{"compound": "the reaction Ru(acac)(CO)2* → Ru(acac)(CO)* + CO* on Ru(0001)", "system": "acac: acetylacetonate", "method": "harmonic transition-state theory on rev-vdW-DF2", "remark": "this method missed its lab check on barriers", "200 °C forward rate constant, log10(k/s⁻¹)": 10.6, "300 °C forward rate constant, log10(k/s⁻¹)": 11.3, "400 °C forward rate constant, log10(k/s⁻¹)": 11.9, "log₁₀(k_−1/s⁻¹), reverse step, per site with θ = 1 for each reacting adsorbate, T = 300 °C": 10.6}